DFT results

With r2SCAN meta-GGA, we obtain for the Si 2p core level of Ta3Si (P42/n) (reference: silicon, in space group 227) a binding energy EB (EF = 0) of 98.28 eV, a binding energy shift ΔEB of -0.51 eV, an initial-state BE shift of -0.39 eV and a core-level shift due to final-state effects of -0.11 eV.
Calculations on the Ni 2p core level of CoNi3Si8 (Pm-3m) (reference: NiAl, in space group 221) with r2SCAN meta-GGA yield a binding energy EB (EF = 0) of 854.45 eV, a binding energy shift ΔEB of 1.65 eV, an initial-state BE shift of 1.59 eV and a core-level shift due to final-state effects of 0.07 eV.
Calculations on the Au(4f7/2) photoemission peak of orthorhombic AuMg2 (Pnma) with HSE06 hybrid DFT yield a binding energy EB (EF = 0) of 83.87 eV.
With HSE06 hybrid DFT, we obtain for the Pd(3d5/2) photoemission peak of MnP-type PdSi a binding energy EB (EF = 0) of 335.47 eV.